First-principles data

| Compound | Space group | Functional | Result | lab value |
|---|---|---|---|---|
| NaSr8Cu3As7O32S | No. 1 | r2SCAN+U | density 4.10 g/cm³; energy above competing phases 20 meV/atom | - |
| langbeinite-type Mo3Mg2Cs2O12 | - | r2SCAN meta-GGA | density 4.10 g/cm³; energy above competing phases -30 meV/atom; cohesive energy 5.38 eV/atom | - |
| AlSbO4 | No. 113 | r2SCAN+rVV10 | density 5.79 g/cm³; energy above competing phases -107 meV/atom; cohesive energy 5.37 eV/atom | - |
| In3SeS4 | Cm | r2SCAN+rVV10 | density 4.61 g/cm³; cohesive energy 3.49 eV/atom; states at Fermi level 0.159 per eV per atom | - |
| HgRb2F4 | No. 64 | r2SCAN+rVV10 | density 5.31 g/cm³; energy above competing phases 6 meV/atom; cohesive energy 3.26 eV/atom | - |
| BaCaS2 | R-3m | r2SCAN meta-GGA | density 3.60 g/cm³; cohesive energy 4.90 eV/atom | - |
| tetragonal Ti3Bi4O12 | - | r2SCAN meta-GGA | density 8.18 g/cm³; energy above competing phases 58 meV/atom; cohesive energy 5.25 eV/atom | density = 7.96 g/cm³ (tetragonal) |
| Sr2Y2O5 | Cmcm | r2SCAN meta-GGA | density 5.16 g/cm³; energy above competing phases 42 meV/atom; cohesive energy 6.32 eV/atom | - |
| Ag2BeSiSe2S2 | P1 | r2SCAN+rVV10 | density 4.84 g/cm³; energy above competing phases 46 meV/atom; cohesive energy 3.88 eV/atom | - |
| TaN | P63/mmc | r2SCAN meta-GGA | density 15.15 g/cm³; energy above competing phases 54 meV/atom; cohesive energy 7.68 eV/atom; states at Fermi level 0.07 per eV per atom | TaN (hexagonal): density = 13.7 g/cm³ (298 K); TaN (hexagonal, P-62m): cohesive energy = 7.8 eV per atom (atomization enthalpy at 298 K, thermochemical cycle) |
| Ga2CaSiAs4 | No. 121 | r2SCAN meta-GGA | density 4.24 g/cm³; energy above competing phases 175 meV/atom; cohesive energy 3.42 eV/atom | - |
| W3Mo3Ge2Si10 | Cmmm | r2SCAN meta-GGA | density 8.55 g/cm³; cohesive energy 5.60 eV/atom; states at Fermi level 0.068 per eV per atom | - |